Calculated properties

Crystal	Symmetry	Case	Method	Calculated E_g [eV]
Sn3S5Se	No. 157	(0001)-plane biaxial strain: -1.5%	HLE17	1.68
K2Pt3Te4	Fmmm	-	HSE06	1.34
CO2	No. 166	under 6 GPa pressure	HSE06+D3	8.76
ordered NbAs0.25P0.75	No. 5	(001)-plane biaxial strain: -1.5%	HSE06	0.00